Simulation summary

rock-salt CrC (under biaxial strain of +0.8% in the (110) plane) was studied in SOGGA, where its net spin moment equals 0.35 μB/atom. 3R-InAgO2 (under biaxial strain of +1.6% in the (11-20) plane) was studied in r2SCAN, where its E(ε) − E(0) equals 5.971 meV per atom and its average in-plane stress (tensile positive) equals 4.106 GPa. NiO2F2 (P-1) (+1.2% uniaxial strain along [010]) was studied in rVV10, where its calculated E_gap equals 0.69 eV. Within MS2, TaPd2 (Immm) (+1.2% biaxial strain in the (001) plane) is found to have a Fermi velocity averaged over the Fermi surface of 5.037 10⁵ m/s.